According to r2SCAN, a Hf$_2$Si contact on Si(111), with Ag segregated at the interface has an interface energy E$_{int}$ of 1.03 J m⁻².